Computed values

| Crystal | Space group | Case | Functional | Remark | Surface energy γ [J/m^2] |
|---|---|---|---|---|---|
| Ga4As3Sb | Cm | (010) surface, 8.2 Å film | SevenNet-l3i5 (machine-learned potential) | - | 0.4 |
| AlB2-type ZrB2 | P6/mmm | (11-20) surface, 7.9 Å film | GGA-PBEsol | - | 3.8 |
| (11-20) hexagonal CuIr surface | P-6m2, hexagonal | t<sub>film</sub> = 4.0 Å | MACE-MPA-0 (machine-learned potential) | - | 2.1 |
| (110) cubic AlAgLi<sub>2</sub> surface | F-43m, cubic | t<sub>film</sub> = 11.0 Å | PBE+D4 | doubtful: it includes the strain energy of another functional's geometry | 1.1 |
| (11-20) hexagonal NbTaC<sub>2</sub> surface | P-6m2, hexagonal | t<sub>film</sub> = 7.4 Å | GGA-PBEsol | - | 2.5 |
| LiTaO3 | Cmcm | (010) surface, 7.5 Å film | PET-OMat-S (machine-learned potential) | - | 2.7 |
| (11-20) trigonal Cd<sub>3</sub>Se<sub>2</sub>Te surface | P3m1, trigonal | t<sub>film</sub> = 6.7 Å | GGA-PBE | - | 0.2 |
| (010) monoclinic Ta<sub>2</sub>AgLiTe<sub>6</sub> surface | C2/m, monoclinic | t<sub>film</sub> = 7.3 Å | GGA-PBE | doubtful: it includes the strain energy of another functional's geometry | 0.5 |
| AlGaN2 | P-4m2 | (100) surface, 7.9 Å film | PET-OMat-S (machine-learned potential) | - | 2.0 |
| CaZn2Sb2 | P-3m1 | (11-20) surface, 8.7 Å film | DFT-LDA | - | 0.6 |
| (11-20) hexagonal NbCrC<sub>2</sub> surface | P-6m2, hexagonal | t<sub>film</sub> = 7.3 Å | r²SCAN | doubtful: it includes the strain energy of another functional's geometry | 2.8 |
| Li2FCl | P3m1 | (11-20) surface, 7.1 Å film | GGA-PBE | - | 0.0 |
| (100) orthorhombic CuSeS surface | Pca2<sub>1</sub>, orthorhombic | t<sub>film</sub> = 12.0 Å | GGA-PBE | - | 0.2 |
| (10-11) rhombohedral TiCdO<sub>3</sub> surface | - | t<sub>film</sub> = 4.3 Å | GGA-PBEsol | - | 1.0 |
| (11-20) rhombohedral YKS<sub>2</sub> surface | R-3m, rhombohedral | t<sub>film</sub> = 4.1 Å | SCAN | doubtful: it includes the strain energy of another functional's geometry | 0.6 |
| (010) orthorhombic CsI<sub>3</sub> surface | Pnma, orthorhombic | t<sub>film</sub> = 6.8 Å | PET-OMAD-S (machine-learned potential) | - | 0.0 |
| (100) tetragonal Hf<sub>2</sub>SrBaO<sub>6</sub> surface | I-42m, tetragonal | t<sub>film</sub> = 11.6 Å | MACE-MPA-0 (machine-learned potential) | - | 1.2 |
| (11-20) trigonal AlInCu<sub>2</sub>Se<sub>4</sub> surface | P-3m1, trigonal | t<sub>film</sub> = 7.9 Å | MACE-MPA-0 (machine-learned potential) | - | 0.0 |
| (100) antiferrodistortive TiSrO<sub>3</sub> surface | - | t<sub>film</sub> = 11.0 Å | GGA-PBEsol | - | 1.1 |
| (10-10) rhombohedral AlNi surface | R-3m, rhombohedral | t<sub>film</sub> = 5.5 Å | EAM (force field) | - | 1.8 |
| (111) cubic Ir<sub>3</sub>V surface | Pm-3m, cubic | t<sub>film</sub> = 8.8 Å | PET-MAD-S 1.6 (machine-learned potential) | - | 2.7 |
| InGaZnO4 | R3m | (11-20) surface, 6.6 Å film | DFT-LDA | doubtful: it includes the strain energy of another functional's geometry | 1.4 |
| Fe2CoPd | P4/mmm | (110) surface, 5.7 Å film | EAM (force field) | - | 1.7 |
| (010) orthorhombic Mo<sub>2</sub>Ti surface | Fmmm, orthorhombic | t<sub>film</sub> = 9.1 Å | GGA-PBE | - | 2.4 |